Calculated properties

At the DFT-r2SCAN level, ScInSe3 (P2_1/m, monoclinic) shows a formation energy of -1.32 eV/atom.
At the DFT-PBEsol level, LaAuSi2 (R-3m, rhombohedral) shows a mean atomic volume of 20.1 Å³ per atom.